Simulation summary

compound, case, functional, remark, initial-state In 1s binding-energy shift (relative to its element's mean in the defect-free film) [eV], initial-state In 1s binding-energy shift (relative to the same atom without the defect) [eV]
amorphous In2O3, "In atom (bonded to 6 O; 3.84 Å from the defect) at an O vacancy holding one H (charge +1; as H on metal; the missing O was bonded to 3 In; nearest metals In at 1.9 Å, In at 2.3 Å, In at 2.4 Å, In at 3.4 Å and In at 4.0 Å)", DFT-r2SCAN, "not checked against measurements; a learned potential made the glass; without the cell's charged background, about 0.2 eV higher per unit of positive charge; with the core hole its sign may differ", -0.02, -0.06
amorphous InGaZnO4 of low density (4.75 g/cm³), "In atom (bonded to 4 O; 3.61 Å from the defect) at interstitial H (charge -1; as H on metal; nearest metals Ga at 1.7 Å, Zn at 1.7 Å, Zn at 3.4 Å, In at 3.6 Å and Zn at 3.6 Å)", DFT-r2SCAN, "not checked against measurements; a learned potential made the glass; usually not the lowest form at this charge; without the cell's charged background, about 0.2 eV higher per unit of positive charge; with the core hole its sign may differ", 0.39, -0.05
amorphous In-Ga-Zn oxide (In:Ga:Zn = 10:1:1), "In atom (bonded to 5 O; 3.83 Å from the defect) at an O vacancy (charge +2; the missing O was bonded to 2 In and 1 Ga; nearest metals In at 2.0 Å, In at 2.2 Å, Ga at 2.3 Å, In at 3.6 Å and Zn at 3.8 Å)", DFT-r2SCAN, "not checked against measurements; a learned potential made the glass; includes a lasting rearrangement of the glass; without the cell's charged background, about 0.2 eV higher per unit of positive charge; with the core hole its sign may differ", 0.33, 0.13
"amorphous mixed oxide of indium, gallium and zinc in the atomic proportions 4:2:3", "In atom (with a share of the trapped electrons; neighbours O at 2.09, 2.20, 2.20 and 2.33 Å; nearest metal In at 2.75 Å; 2.15 Å from the defect) at an O vacancy holding one H (charge -1; as H on metal; the missing O was bonded to 3 In; nearest metals In at 1.7 Å, In at 2.1 Å, In at 2.3 Å, Ga at 3.0 Å and Zn at 3.1 Å)", DFT-r2SCAN, "not checked against measurements; a learned potential made the glass; it may ionize in a larger cell; metals trap two of the electrons, and in HSE06 such forms are almost never as stable as charge +1; without the cell's charged background, about 0.2 eV higher per unit of positive charge; with the core hole its sign may differ", 0.07, 0.07
"amorphous mixed oxide of indium, gallium and zinc in the atomic proportions 2:1:1", "In atom (bonded to 6 O; to 5 O without the defect; 2.99 Å from the defect) at interstitial H (charge -1; as H on metal; nearest metals Ga at 1.8 Å, In at 2.1 Å, Zn at 2.6 Å, Zn at 2.7 Å and In at 3.0 Å)", DFT-r2SCAN, "not checked against measurements; a learned potential made the glass; usually not the lowest form at this charge; without the cell's charged background, about 0.2 eV higher per unit of positive charge; with the core hole its sign may differ", -0.06, -0.10
"amorphous mixed oxide of indium, gallium and zinc in the atomic proportions 5:1:3", "In atom (with a share of the trapped electrons; neighbours O at 2.07, 2.17, 2.21 and 2.23 Å; nearest metal Zn at 3.04 Å; 1.83 Å from the defect) at an O vacancy holding one H (charge -1; as H on metal; the missing O was bonded to 1 Ga and 2 Zn; nearest metals In at 1.6 Å, In at 1.8 Å, Zn at 1.9 Å, Zn at 3.5 Å and In at 3.6 Å)", DFT-r2SCAN, "not checked against measurements; a learned potential made the glass; it may ionize in a larger cell; metals trap two of the electrons, and in HSE06 such forms are almost never as stable as charge +1; without the cell's charged background, about 0.2 eV higher per unit of positive charge; with the core hole its sign may differ", 0.07, -0.24
amorphous In-Ga oxide (In:Ga = 3:1), "In atom (bonded to 5 O; to 6 O without the defect; 2.63 Å from the defect) at interstitial H (charge +1; as a hydroxyl; nearest metals In at 2.6 Å, In at 2.7 Å, In at 2.8 Å, In at 2.9 Å and In at 3.0 Å)", DFT-r2SCAN, "not checked against measurements; a learned potential made the glass; includes a lasting rearrangement of the glass; without the cell's charged background, about 0.2 eV higher per unit of positive charge; with the core hole its sign may differ", 0.55, -0.06
"amorphous mixed oxide of indium, gallium and zinc in the atomic proportions 5:1:6", "In atom (neighbours O at 2.06, 2.09, 2.15, 2.17 and 2.19 Å; nearest metal Zn at 2.98 Å; 2.52 Å from the defect) at interstitial H (charge +1; as a hydroxyl; nearest metals In at 2.5 Å, In at 2.7 Å, In at 2.7 Å, Zn at 2.8 Å and Zn at 3.0 Å)", DFT-r2SCAN, "not checked against measurements; a learned potential made the glass; without the cell's charged background, about 0.2 eV higher per unit of positive charge; with the core hole its sign may differ", 0.19, 0.39